Compound  Space group  Theory  Remark  Net magnetic moment [μB per atom]
Ni3RhAs3Te2  R3m  r²SCAN  -  0.0
EuNbF6  P-1  r²SCAN  the magnetic order is undecided  1.0
Cd3(OH)6·2H2O  P2/m  r2SCAN+rVV10  -  0.0
LaPd2Zn2  I4/mmm  r²SCAN  -  0.0